Calculated properties

Bi at the fcc Al Σ9 (221)[1-10] symmetric tilt GB, substituting for Al 3.0 Å from the boundary plane, one solute atom per 0.96 nm² by DFT-r2SCAN (remark: this method missed its lab check) → energy of the segregated solute minus that of the solute on a substitutional site in bulk Al -0.39 eV